{"compound": "bare TiN(100)", "system": "reaction Hf(NEtMe)4 → C12H31HfN4* + H* (by C-H scission, on the surface's metal atoms; Hf(NEtMe)4 = tetrakis(ethylmethylamido)hafnium), 1.16 nm² cell", "method": "r2SCAN+rVV10", "remark": "crowded by its periodic images", "QTAIM charge of the reacting C atom at the transition state [e]": 0.15, "QTAIM charge of the reacting H atom at the transition state [e]": -0.32}
{"compound": "bare Cu(111)", "system": "reaction HfCp2Me2 → C12H15Hf* + H* (by C-H scission; HfCp2Me2 = bis(cyclopentadienyl)dimethylhafnium), 0.88 nm² cell", "method": "r2SCAN+rVV10", "QTAIM charge of the reacting C atom at the transition state [e]": -0.34, "QTAIM charge of the reacting H atom at the transition state [e]": -0.10}
{"compound": "clean W(110)", "system": "reaction MoCp2H2 → C10H11Mo* + H* (by C-H scission; MoCp2H2 = bis(cyclopentadienyl)dihydridomolybdenum) at a full inhibitor layer of butanethiol (bound by BuSH → C4H9* + S* + ½ H2; 2.7 per nm²), supercell area of 1.48 nm²", "method": "r2SCAN+rVV10", "remark": "the inhibitors move aside, over an unknown barrier", "QTAIM charge of the reacting C atom at the transition state [e]": -0.45, "QTAIM charge of the reacting H atom at the transition state [e]": -0.10}
{"compound": "clean Pt(111)", "system": "reaction Mo(NMe2)4 → C8H23MoN4* + H* (by C-H scission; Mo(NMe2)4 = tetrakis(dimethylamido)molybdenum), supercell area of 1.07 nm²", "method": "r2SCAN+rVV10", "QTAIM charge of the reacting C atom at the transition state [e]": 0.56, "QTAIM charge of the reacting H atom at the transition state [e]": -0.01}
{"compound": "clean Ru(0001)", "system": "reaction Ru(tmm)(CO)3 → Ru(tmm)(CO)2* + CO* (Ru(tmm)(CO)3 = tricarbonyl(trimethylenemethane)ruthenium) at a full inhibitor layer of benzotriazole (bound by benzotriazole → C6H5N3*; 1.9 per nm²), less one molecule per cell,, supercell area of 1.57 nm²", "method": "r2SCAN+rVV10", "QTAIM charge of the reacting C atom at the transition state [e]": 0.71}
{"compound": "methylated amorphous SiO2 (a model of SiOCH), with 2.8 Si-CH3 and 1.4 OH per nm²", "system": "reaction [CH2O3S]H* + RuO4 → [CH2O3S]ORuO2(OH)* at a full inhibitor layer of methanesulfonic acid (bound by MeSO3H + OH* → CH3SO3* + H2O; 0.7 per nm²), 1.45 nm² cell", "method": "r2SCAN+rVV10", "remark": "an unconfirmed saddle; one patch of a glass that a learned potential made; the slab may have a lower form", "QTAIM charge of the reacting C atom at the transition state [e]": -0.24, "QTAIM charge of the reacting H atom at the transition state [e]": 0.47}
{"compound": "clean Mo(110)", "system": "reaction MoCp2H2 → C10H11Mo* + H* (by C-H scission; MoCp2H2 = bis(cyclopentadienyl)dihydridomolybdenum) at a full inhibitor layer of acetic acid (bound by AcOH → C2H3O* + O* + ½ H2; 3.9 per nm²), less one molecule per cell,, supercell area of 1.54 nm²", "method": "r2SCAN+rVV10", "remark": "the inhibitors move aside, over an unknown barrier", "QTAIM charge of the reacting C atom at the transition state [e]": -0.51, "QTAIM charge of the reacting H atom at the transition state [e]": -0.12}
{"compound": "4H-SiC(0001) with a monolayer of H (one on each outermost Si atom)", "system": "etch step (*C)3SiF + HF(g) → (*C)2SiF2 + *CH (HF breaking the Si-C back bond), in-plane cell area of 0.98 nm²", "method": "r2SCAN+rVV10", "remark": "on the hexagonally stacked one of this polytype's two terraces; charges from the smooth valence density", "AIM atomic charge of the reacting C at the TS geometry [e]": -2.60, "AIM atomic charge of the reacting Si at the TS geometry [e]": 2.90, "AIM atomic charge of the reacting F at the TS geometry [e]": -0.79, "AIM atomic charge of the reacting H at the TS geometry [e]": 0.56}
{"compound": "hydroxylated (0001) surface of wurtzite-type ZnO, bearing 5.6 bridging OH groups per square nanometre", "system": "reaction O-ZnEt* + O3 → O-Zn(CH2CH2-OOOH)* (oxidant's insertion; following O-H* + ZnEt2 → O-ZnEt* + C2H6; the grafted Zn is bonded to one O and one OH of the surface), surface supercell of 1.08 nm²", "method": "r2SCAN+rVV10", "remark": "the polar slab has an unscreened field", "q_B(reacting C, TS) [e]": -0.10, "q_B(reacting H, TS) [e]": 0.34}
{"compound": "amorphous Si3N4 with surface densities of 4.3 NH2 and 4.3 NH per nm²", "system": "reaction [C2HN3]H* + RuO4 → [C2HN3]ORuO2(OH)* at a full inhibitor layer of 1,2,4-triazole (bound by triazole + NH2* → C2H2N3* + NH3; 3.4 per nm²), less one molecule per cell,, supercell area of 1.16 nm²", "method": "r2SCAN+rVV10", "remark": "one patch of a glass that a learned potential made; the slab has a lower form", "QTAIM charge of the reacting C atom at the transition state [e]": 0.98, "QTAIM charge of the reacting H atom at the transition state [e]": 0.27}
{"compound": "amorphous Al2O3 surface bearing 7.2 OH groups per nm²", "system": "reaction O-H* + butanal → O-(butanal·H)*, supercell area of 1.11 nm²", "method": "r2SCAN+rVV10", "remark": "one patch of a glass that a learned potential made; other bonds change too; the slab has a lower form", "QTAIM charge of the reacting C atom at the transition state [e]": 1.01}
{"compound": "Ir(111), with a quarter layer of O in fcc hollows (2×2)", "system": "reaction Ru(EtCp)2 → C14H17Ru* + H* (dissociative adsorption), surface supercell of 1.02 nm²", "method": "r2SCAN+rVV10", "q_B(reacting C, TS) [e]": -0.13, "q_B(reacting H, TS) [e]": 0.04}